First-principles data

Task: estimate the BEEF-vdW result for Co<sub>6</sub>WNb in P-6m2, hexagonal.
Answer: average DOS within approximately ±0.4 eV of the Fermi level 0.924 states/eV per atom

Q: What does DFT-PBEsol give for MgPb<sub>2</sub>GeSe<sub>3</sub>S in Pmm2, orthorhombic?
A: The volume per atom is 24.2 Å^3/atom.

Task: estimate the PBEsol+D3(BJ) result for a freestanding sheet of Sb<sub>6</sub>S<sub>3</sub>Se<sub>2</sub>Te<sub>4</sub> in Cm, monoclinic (1 layer thick) (remark: doubtful).
Answer: electron affinity (EA) 4.32 eV

Task: estimate the DFT-PBEsol result for a neutral Rh-site vacancy in RhZnLaGe<sub>2</sub> in I-4m2, tetragonal (supercell size: 25 atoms, reference: pure elements).
Answer: formation energy E<sub>f</sub> 1.33 eV

Task: estimate the DFT-HSE06 result for Sn<sub>3</sub>Ge<sub>9</sub>Si<sub>2</sub> in P1, triclinic.
Answer: calculated max. energy gap near E<sub>F</sub> 0.519 eV and calculated occupied-unoccupied gap 0.519 eV

Task: estimate the SevenNet-0 (machine-learned potential) result for a neutral Sn-site vacancy (site 2 of 2) in Sn<sub>3</sub>Mg in I4/mmm, tetragonal (32-atom supercell, Mg-rich conditions).
Answer: formation energy E<sub>f</sub> 0.11 eV

Q: What does DFT-HSE06 give for RbCN<sub>5</sub>O<sub>2</sub> in P1, triclinic?
A: The calculated max. energy gap near E<sub>F</sub> is 4.495 eV and the calculated occupied-unoccupied gap is 4.495 eV.

Q: What does SCAN+rVV10 give for SnNi<sub>2</sub>Sc<sub>5</sub> in Fmmm, orthorhombic?
A: The average DOS within approximately ±0.4 eV of the Fermi level is 1.103 states/eV per atom.